First-principles data

TiTa2NbO8 [Immm] | DFT-PBEsol (remark: doubtful: the cell isn't fully relaxed) | atomic volume: 11.4 A^3/atom
Nb3WO8 [Cmmm] | DFT (r2SCAN) | atomic volume: 11.6 A^3/atom